Simulation summary

PBEsol predicts that O diffusion along the Σ9 (114)[1-10] symmetric tilt grain boundary in bcc Mo (remark: the same calculation in r2SCAN missed its lab check) has an activation energy for diffusion along [1-10] (including any defect formation energy) of 0.85 eV and an activation energy for diffusion along [22-1] (including any defect formation energy) of 2.44 eV.
r2SCAN predicts that Ag self-diffusion in the Σ5 (310)[001] symmetric tilt GB of fcc Ag (remark: this method missed its lab check) has an activation energy for diffusion along [001] (including any defect formation energy) of 0.46 eV, an activation energy for diffusion along [1-30] (including any defect formation energy) of 0.67 eV and an activation energy difference relative to bulk diffusion, along the easiest direction of -0.99 eV.
PBEsol predicts that Rh self-diffusion along the coincidence interface of Rh(111) with TiN(001) (matched at 16:11 surface cells, rotated by 4.3°, TiN strained by 2.4% and -0.8%) (remark: the same calculation in r2SCAN missed its lab check; an idealized interface) has an activation energy for diffusion along [-101] (including any defect formation energy) of 2.25 eV, an activation energy for diffusion along [1-21] (including any defect formation energy) of 2.25 eV and an activation energy difference relative to bulk diffusion, along the easiest direction of -1.83 eV.
RPBE gives C diffusion along the Σ5 (001) twist grain boundary in fcc Rh (remark: the same calculation in r2SCAN missed its lab check) an activation energy for diffusion along [310] (including any defect formation energy) of 1.12 eV.
PBEsol gives O diffusion along the Σ11 (113)[1-10] symmetric tilt grain boundary in fcc Cu (remark: the same calculation in r2SCAN missed its lab check) an activation energy for diffusion along [1-10] (including any defect formation energy) of 0.76 eV, an activation energy for diffusion along [33-2] (including any defect formation energy) of 0.95 eV, an activation energy difference relative to bulk diffusion, along the easiest direction of 0.19 eV and an activation energy in the easiest direction minus the bulk value, plus the segregation energy of -0.54 eV.
RPBE gives bulk diffusion of cobalt in bcc niobium (remark: the same calculation in r2SCAN missed its lab check) a Q = E_f + Em (E_f = 0 if no defect must form) of 2.07 eV.
r2SCAN predicts that Ag diffusion within the Σ5 symmetric tilt grain boundary with (310) boundary plane and [001] tilt axis in fcc Au (remark: this method missed its lab check) has an activation energy for diffusion along [001] (including any defect formation energy) of 0.70 eV.
r2SCAN predicts that Ru self-diffusion along the Σ13 (31-40)[0001] symmetric tilt grain boundary in hcp Ru (remark: this method missed its lab check) has an activation energy for diffusion along [0001] (including any defect formation energy) of 2.51 eV and an activation energy for diffusion along [5-720] (including any defect formation energy) of 2.67 eV.
RPBE predicts that Mo self-diffusion along the coincidence interface of Mo(110) with Ti-terminated TiN(111) (matched at 14:13 surface cells, rotated by 0.8°, TiN strained by 0.2% and -2.7%) (remark: the same calculation in r2SCAN missed its lab check; an idealized interface) has an activation energy for diffusion along [-111] (including any defect formation energy) of 3.49 eV, an activation energy for diffusion along [1-12] (including any defect formation energy) of 3.49 eV and an activation energy difference relative to bulk diffusion, along the easiest direction of -0.47 eV.
RPBE predicts that in-plane diffusion of F in the Σ3 (111)/[1-10] symmetric tilt GB of BCC W (remark: the same calculation in r2SCAN missed its lab check) has an activation energy for diffusion along [1-10] (including any defect formation energy) of 0.46 eV, an activation energy for diffusion along [11-2] (including any defect formation energy) of 0.46 eV, an activation energy difference relative to bulk diffusion, along the easiest direction of -0.68 eV and an activation energy in the easiest direction minus the bulk value, plus the segregation energy of -3.27 eV.
r2SCAN gives Rh self-diffusion along the coincidence interface of Rh(111) with N-terminated WC-type TaN(0001) (matched at 16:13 surface cells, rotated by 13.9°, TaN strained by 1.5% and 1.5%) (remark: this method missed its lab check; an idealized interface) an activation energy for diffusion along [-101] (including any defect formation energy) of 1.84 eV and an activation energy for diffusion along [1-21] (including any defect formation energy) of 1.84 eV.
RPBE gives Ti self-diffusion along the (10-12)[1-210] symmetric tilt grain boundary in hcp Ti (remark: the same calculation in r2SCAN missed its lab check) an activation energy for diffusion along [1-210] (including any defect formation energy) of 1.75 eV.
RPBE gives Ir self-diffusion along the Σ3 (112)[1-10] symmetric tilt grain boundary in fcc Ir (remark: the same calculation in r2SCAN missed its lab check) an activation energy for diffusion along [1-10] (including any defect formation energy) of 2.83 eV, an activation energy for diffusion along [11-1] (including any defect formation energy) of 2.46 eV and an activation energy difference relative to bulk diffusion, along the easiest direction of -1.61 eV.
PBEsol gives Al self-diffusion along the Σ13 (510)[001] symmetric tilt grain boundary in fcc Al (remark: the same calculation in r2SCAN missed its lab check) an activation energy for diffusion along [001] (including any defect formation energy) of 0.17 eV, an activation energy for diffusion along [1-50] (including any defect formation energy) of 1.00 eV and an activation energy difference relative to bulk diffusion, along the easiest direction of -1.22 eV.
RPBE predicts that Ir self-diffusion along the coherent interface of Ir(111) with Ru(0001) (matched at 1:1 surface cells, rotated by 0°, Ru strained by 0.5% and 0.5%) (remark: the same calculation in r2SCAN missed its lab check; an idealized interface) has an activation energy for diffusion along [-101] (including any defect formation energy) of 4.02 eV and an activation energy for diffusion along [1-21] (including any defect formation energy) of 4.02 eV.
PBEsol gives H diffusion along the coincidence interface of Rh(111) with Al-terminated α-Al2O3(0001) (matched at 3:1 surface cells, rotated by 30°, Al2O3 strained by -2.2% and -2.2%) (remark: the same calculation in r2SCAN missed its lab check; an idealized interface; the cell's two interfaces act on each other across the thin layer) an activation energy for diffusion along [-101] (including any defect formation energy) of 0.31 eV, an activation energy for diffusion along [1-21] (including any defect formation energy) of 0.31 eV, an activation energy difference relative to bulk diffusion, along the easiest direction of -0.18 eV and an activation energy in the easiest direction minus the bulk value, plus the segregation energy of -0.16 eV.
r2SCAN predicts that Ir self-diffusion along the coincidence interface of Ir(111) with N-terminated TiN(111) (matched at 16:13 surface cells, rotated by 13.9°, TiN strained by 0.8% and 0.8%) (remark: this method missed its lab check; an idealized interface) has an activation energy for diffusion along [-101] (including any defect formation energy) of 1.77 eV, an activation energy for diffusion along [1-21] (including any defect formation energy) of 1.77 eV and an activation energy difference relative to bulk diffusion, along the easiest direction of -2.56 eV.